## zinc-blende InP [F-43m], Ga on P's site, charge -1, spin 1/2, about C1 symmetry, nucleus: In with 1 Ga at 2.53 Å and 3 P at 2.57 to 2.61 Å, 2.53 Å from the atom with the most spin
DD-PBE0 on HSE06 geometries results
spin-up minus spin-down electron count in the atom's Voronoi cell: 0.026 electrons

## zincblende Si0.5Ge0.5, Mn_Si defect, an ordered alloy, charge 0, spin 3/2, about C3v symmetry, nucleus: Ge with 4 Si at 2.40 to 2.41 Å, 6.05 Å from the atom with the most spin, mean of 6 alike
r2SCAN on HSE06 geometries results
remark: may be spin-contaminated; sensitive to the k-mesh
spin-up minus spin-down electron count in the atom's Voronoi cell: -0.020 electrons

## diamond (C), Sn_C-O_C complex, charge +1, spin 1/2, about Cs symmetry, nucleus: Sn with 1 O at 1.88 Å and 5 C at 1.88 to 2.58 Å, part of the defect, 2.61 Å from the atom with the most spin
HSE06 results
spin-up minus spin-down electron count in the atom's Voronoi cell: 0.014 electrons
spin-up minus spin-down s occupation in the atom's PAW sphere: -0.002 electrons
integrated p spin density inside the atomic PAW sphere: 0.001 electrons
d contribution to the site's PAW-sphere spin magnetisation: 0.013 electrons
f-projected spin magnetization within the atom's PAW sphere: 0.006 electrons

## Si-I, Na_i-Pt_Si complex, charge 0, spin 1/2, about C1 symmetry, nucleus: Pt with 4 Si at 2.32 to 2.38 Å and 1 Na at 2.67 Å, part of the defect and with the most spin
PBEsol on HSE06 geometries results
remark: the ground state is unsure
spin-up minus spin-down electron count in the atom's Voronoi cell: 0.155 electrons

## A-La2O3, Sr_La-Hf_La complex, charge +1, spin 1/2, about C1 symmetry, nucleus: La with 7 O at 2.34 to 2.77 Å, 2.67 Å from the atom with the most spin
HSE06 results
remark: a lower, rearranged state exists
spin-up minus spin-down electron count in the atom's Voronoi cell: -0.004 electrons
d contribution to the site's PAW-sphere spin magnetisation: -0.002 electrons

## 3C-CSi [F-43m], Fe_Si defect, 3C polytype, charge +2, spin 1, about Td symmetry, nucleus: Si with 4 C at 1.88 to 1.89 Å, 5.34 Å from the atom with the most spin, mean of 12 alike
r2SCAN on HSE06 geometries results
remark: may be spin-contaminated
spin-up minus spin-down electron count in the atom's Voronoi cell: 0.000 electrons

## polar orthorhombic HfO2 [Pca2_1], H_i-Ta_Hf complex, charge -3, spin 1/2, about C1 symmetry, nucleus: Hf with 7 O at 2.04 to 2.27 Å, 3.47 Å from the atom with the most spin
r2SCAN on HSE06 geometries results
remark: the electron may be partly the host's own
spin-up minus spin-down electron count in the atom's Voronoi cell: 0.003 electrons

## alpha-Al2O3 [R-3c], Y_Al-C_O complex, charge +3, spin 1/2, about C1 symmetry, nucleus: Y with 9 O at 2.01 to 3.01 Å and 1 C at 2.31 Å, part of the defect, 2.31 Å from the atom with the most spin
HSE06 results
spin-up minus spin-down electron count in the atom's Voronoi cell: 0.038 electrons
spin-up minus spin-down s occupation in the atom's PAW sphere: 0.003 electrons
integrated p spin density inside the atomic PAW sphere: 0.012 electrons
d contribution to the site's PAW-sphere spin magnetisation: 0.041 electrons
f-projected spin magnetization within the atom's PAW sphere: 0.006 electrons

## ordered Hf0.5Zr0.5O2 [Pc], Rh_Hf defect, polar orthorhombic phase, Hf and Zr in alternate (001) planes, charge 0, spin 1/2, about C1 symmetry, nucleus: Hf with 7 O at 2.02 to 2.35 Å, 3.44 Å from the atom with the most spin
r2SCAN on HSE06 geometries results
spin-up minus spin-down electron count in the atom's Voronoi cell: 0.000 electrons

## diamond-cubic Ge [Fd-3m], H_i-Sn_Ge complex, at the measured lattice, charge 0, spin 1/2, about C3v symmetry, nucleus: Sn with 4 Ge at 2.60 to 2.84 Å, part of the defect and with the most spin
DD-PBE0 on HSE06 geometries results
remark: this charge is never the stable one; sensitive to the k-mesh
spin-up minus spin-down electron count in the atom's Voronoi cell: 0.237 electrons

## monoclinic O2Zr, Rh_Zr defect, charge +1, spin 1, about C1 symmetry, nucleus: Rh with 6 O at 1.82 to 2.14 Å, part of the defect and with the most spin
r2SCAN on HSE06 geometries results
spin-up minus spin-down electron count in the atom's Voronoi cell: 1.079 electrons

## ZB AsGa, Ga_As-Ga_As complex, charge +1, spin 1/2, about Cs symmetry, nucleus: Ga with 2 As at 2.42 Å and 2 Ga at 2.43 to 2.63 Å, 2.63 Å from the atom with the most spin
HSE06 results
remark: the ground state is unsure
spin-up minus spin-down electron count in the atom's Voronoi cell: 0.003 electrons
spin-up minus spin-down s occupation in the atom's PAW sphere: -0.003 electrons
integrated p spin density inside the atomic PAW sphere: -0.001 electrons
d contribution to the site's PAW-sphere spin magnetisation: 0.003 electrons

## zincblende GaP, Zn_Ga-O_P complex, charge -1, spin 1/2, about Cs symmetry, nucleus: P with 4 Ga at 2.36 to 2.37 Å, 6.0 Å from the atom with the most spin, mean of 2 alike
PBEsol on HSE06 geometries results
remark: this charge is never the stable one
spin-up minus spin-down electron count in the atom's Voronoi cell: 0.019 electrons

## ZrSiO4 [I41/amd], La on Zr's site next to La on Zr's site, charge +2, spin 2, about C2 symmetry, nucleus: Si with 4 O at 1.60 to 1.65 Å, 1.65 Å from the atom with the most spin, mean of 2 alike
PBEsol on HSE06 geometries results
remark: the defect's images may have set the spin's place
spin-up minus spin-down electron count in the atom's Voronoi cell: -0.006 electrons

## zircon-type HfO4Si, Co_Hf defect, charge -1, spin 2, about C2v symmetry, nucleus: Si with 4 O at 1.61 to 1.62 Å, 2.79 Å from the atom with the most spin
r2SCAN on HSE06 geometries results
spin-up minus spin-down electron count in the atom's Voronoi cell: 0.000 electrons

## bixbyite O3Y2, H_i-H_i complex, charge -1, spin 1/2, about C3 symmetry, nucleus: Y with 6 O at 2.29 Å and 1 H at 2.49 Å, 2.49 Å from the atom with the most spin
DD-PBE0 on HSE06 geometries results
remark: this charge is never the stable one
spin-up minus spin-down electron count in the atom's Voronoi cell: 0.001 electrons